| formula | space group | functional | DOS near E_F (about ±0.2 eV) [states/eV per atom] |
|---|---|---|---|
| Ge4Ni2TiZr | P4mm, #99 | DFT-r2SCAN | 0.664 |